Calculated properties

compound & symmetry & theory & mean atomic volume [Å³/atom] \\
\hline
Cu3Co4O7 & R3m, rhombohedral & HSE & 10.1 \\
YFeC2 & Amm2 & r²SCAN & 12.4 \\
InSbO3 & R-3 & r2SCAN+rVV10 & 16.0 \\
Al3SbAs2 & Imm2, orthorhombic & r2SCAN+rVV10 & 24.7 \\